First-principles data

Crystal	Case	Functional	Remark	Segregation energy at the most stable site, relative to an interstitial site in bulk Rh (negative = favorable segregation) [eV]
fcc Rh Σ3(112)[1-10] symmetrical tilt grain boundary with O solute	solute concentration at the boundary of 1 atom/0.71 nm²	r2SCAN	this method missed its lab check	-1.00